DFT results

a free-standing (100) film of 8 cation layers cut from tetragonal (P42/nmc) HfO2, indexed on a 3.6 × 3.6 × 5.2 Å cell, with 1 HCl taken up on each face per 37 Å² cell
functional: r2SCAN+rVV10
remark: not checked against measurements
spacing between cation layers 1 and 2 (counted from the surface, mean of both faces): 1.448 Å
spacing between cation layers 2 and 3 (counted from the surface, mean of both faces): 2.026 Å
spacing between cation layers 3 and 4 (counted from the surface, mean of both faces): 1.640 Å
spacing between cation layers 4 and 5 (counted from the surface, mean of both faces): 1.918 Å